Simulation summary

formula	case	functional	remark	segregation energy from a substitutional site in bulk Mo (negative if bound) [eV]
Mn at the Σ11 (113)[1-10] symmetric tilt grain boundary in bcc Mo	substituting on the most compressed Mo site, one solute atom per 0.99 nm²	r2SCAN meta-GGA	this method missed its lab check	-0.69